Calculated properties

HgCd₂S₂Se(112̄0) surface (P3m1, trigonal), film 8.4 angstroms in thickness
functional: rSCAN
electron affinity: 4.45 eV

Li5SbO5 (C2/m), neutral Li vacancy (site 1 of 3), 44-atom cell
functional: DFT-PBEsol
mean outward shift of the defect site's first shell of neighbours: 0.119 Å
largest shift of a host atom: 0.259 Å

Hf2SnSiO8 (Pm)
functional: HSE06@PBE
theoretical band gap: 4.65 eV

Li₂CS₂O (Cc, monoclinic)
functional: DFT (r2SCAN)
theoretical band gap: 2.25 eV

Sn₃S₅Se, two-dimensional crystal
functional: DFT-PBEsol
remark: doubtful
electron affinity: 5.27 eV

In3GaTeSe3 (P3m1), Bi substituting for Se (site 3 of 3), 1 in 12
functional: PBE+rVV10L
remark: doubtful: it includes the strain energy of another functional's geometry
substitution energy: 1.84 eV

ordered Al₀.₅In₀.₅N (Pmc2₁, orthorhombic)
functional: PBE+D3(BJ)
remark: doubtful: it includes the strain energy of another functional's geometry
energy of mixing from InN and AlN in the P63mc structure: 39.02 meV/atom

AlSb (F-43m), (110) surface, 8.7 Å film
functional: DFT-PBE
electron affinity: 4.16 eV
measured: electron affinity = 3.65 eV (single crystal, (110) face, photoelectric threshold minus gap)

Ti₃NbN₄(112̄0) surface (R3̄m, rhombohedral), film 4.5 angstroms in thickness
functional: DFT (LDA)
work function: 3.77 eV

ordered Sb₂S₀.₅Te₂.₅ (P1, triclinic), neutral Sb interstitial, 30-atom simulation cell, with respect to the elemental phases
functional: r2SCAN+D4
remark: doubtful: it includes the strain energy of another functional's geometry
defect formation energy: 1.74 eV

tantala(010) surface (Cmmm, orthorhombic), film 19.7 angstroms in thickness
functional: HSE06@PBE
theoretical band gap: 2.79 eV
measured: Ta2O5 (phase not stated): band gap = 4.0 eV (n-type)

cerium dioxide (I4/mmm, tetragonal), H atom occupying an O lattice site, biaxial ε∥ = +1.6% on (001), doping level 1/16
functional: DFT-PBE
net spin moment of the cell: 1 μB
largest spin moment on one atom: 0.191 μB